Formula, Symmetry, Theory, Result
NaAuPo, #62, r2SCAN+rVV10, average Bader volume of Na 9.9 Å^3; average Bader volume of Au 31.4 Å^3; average Bader volume of Po 47.6 Å^3
C11H16N6O6, #2, r2SCAN+rVV10, shortest H–O bond length 0.97 angstrom; shortest H–N bond length 1.01 angstrom; shortest C–H bond length 1.08 angstrom; shortest C–O bond length 1.23 angstrom; shortest C–N bond length 1.32 angstrom; minimum C–C interatomic distance 1.39 angstrom
C18H20MnN4O6S2, #2, r2SCAN+rVV10, magnetic moment per atom 0.10 μB per atom
ScTaGe, P4/nmm, DFT (r2SCAN), magnitude of the spin contribution to the scandium magnetic moment in the presence of SOC 0.26 μB; total spin mag. moment incl. SO coupling 0.59 μB per formula unit
Mn3Te4, #12, DFT (r2SCAN), stiffness matrix element C11 62.8 GPa; stiffness matrix element C12 34.8 GPa; stiffness matrix element C13 34.8 GPa; stiffness matrix element C22 74.8 GPa; stiffness matrix element C23 33.2 GPa; stiffness matrix element C33 75.8 GPa
CsCu2AtCl2, P21/m, r2SCAN+rVV10, electron m* at 6° relative to the a axis 0.28 m₀; electron effective mass along b 0.38 m₀; electron mass 6° off the ab-plane normal 0.49 m₀
PaUAs4, #99, DFT (r2SCAN), Pa 6d PDOS at E_F (states/eV/Pa atom) 0.22; Pa 5f PDOS at E_F (states/eV/Pa atom) 0.95; U 6d PDOS at E_F (states/eV/U atom) 0.085; U 5f PDOS at E_F (states/eV/U atom) 0.85; As 4s PDOS at E_F (states/eV/As atom) 0.011; As 4p PDOS at E_F (states/eV/As atom) 0.15
NiSn(SO4)2, #12, r2SCAN+U, largest sphere-integrated spin magnetic moment 1.74 μB
LiThPt2Ga2, #164, DFT (r2SCAN), CIE L* 77; redness (a*) 4; colour coordinate b* 11; C* 11
CsAuPuTe3, #11, r2SCAN+rVV10, separation of the two highest valence bands in the VBM spin channel 0.00 eV
Ac6ReO12, #148, DFT (r2SCAN), magnetic moment per atom 0.05 μB per atom
Nd2MgNi2, #127, DFT (r2SCAN), average Bader volume of Nd 22.3 Å^3; average Bader volume of Mg 13.9 Å^3; average Bader volume of Ni 24.9 Å^3